DFT results

DFT (PBE) run on Sn3PtSe8 (space group P-3m1), neutral Sn interstitial, 36-atom cell, from the pure elements (remark: doubtful: it includes the strain energy of another functional's geometry) finished: formation energy = 0.5 eV
revPBE+D3 run on GaAlN2 (space group P3m1), neutral Al vacancy, 36-atom cell, from the pure elements (remark: doubtful: it includes the strain energy of another functional's geometry) finished: formation energy = 9.6 eV